First-principles data

[r²SCAN] Ni4SrAs3 (space group P4/mmm): volume-normalized absorption cross section of a small nanosphere in water (400–700 nm) = 29 μm²/μm³, volume-normalized absorption cross section of a small nanosphere in water (700–1350 nm) = 6.3 μm²/μm³
[r²SCAN+rVV10] PuCdRb2S4 (space group P2/m): valence-band effective DOS at 300 K = 6.7e+19 per cm³, energy separation to the next valence band of the same spin = 0.14 eV, separation of the valence-band edges of the two spin channels = 0.35 eV
[r²SCAN+rVV10] RbC2N2I3 (space group Pmmn): K/G = 2.40, longitudinal wave velocity = 2.17 km s⁻¹, transverse speed of sound = 1.13 km s⁻¹, mean acoustic wave velocity = 1.26 km s⁻¹, ΘD = 122 K, glass limit of κ_lat = 0.26 W m⁻¹ K⁻¹
[r²SCAN] Ir2RhYB (space group P4/mmm): ε2^inter(0.5 eV) = 20, ε2^inter(0.75 eV) = 21, ε2^inter(1 eV) = 16, ε2^inter(1.25 eV) = 19, ε2^inter(1.5 eV) = 16, ε2^inter(2 eV) = 23
[r²SCAN] Ti2Sb (space group Pnma): Ti–Sb nearest-neighbor distance = 2.72 angstrom
[r²SCAN+U shifted to the HSE06 gap] V4CrFeO12 (space group C2): refractive index n at 35° from [100] (λ = 589 nm) = 2.33, refractive index at 589 nm at 15° to the c axis = 2.40, refractive index along the b axis at 589 nm = 2.44
[r²SCAN] Zr4PtCu3 (space group Pmm2): formation energy per atom = -0.4 eV per atom
[r²SCAN] IrCr3Zr2 (space group Cmcm): N(EF) including spin-orbit coupling = 0.74 per eV per atom, atomization energy per atom with SOC = 4.94 eV per atom
[r²SCAN] Sc3Ir2Zn (space group P4/mmm): plasma energy = 3.71 eV, r.m.s. Fermi speed = 5.79 ×10⁵ m/s, ρ·λ = 21.8 ×10⁻¹⁶ Ω m², minimum unscreened plasma frequency = 3.38 eV, max. plasma freq. = 4.29 eV, resistivity scaling figure of merit ρλ for the best axis = 17.2 ×10⁻¹⁶ Ω m²
[r²SCAN] Pd3Ca2As3 (space group Immm): density of states at the Fermi level = 0.32 per eV per atom
[r²SCAN] A15 SnTa3: plasma energy = 3.92 eV, r.m.s. Fermi speed = 2.84 ×10⁵ m/s, ρ·λ = 10.9 ×10⁻¹⁶ Ω m²
[r²SCAN] MgHf2O5 (space group Cmcm): average QTAIM atomic volume of Mg = 5.0 Å3, average QTAIM atomic volume of Hf = 10.3 Å3, average QTAIM atomic volume of O = 16.0 Å3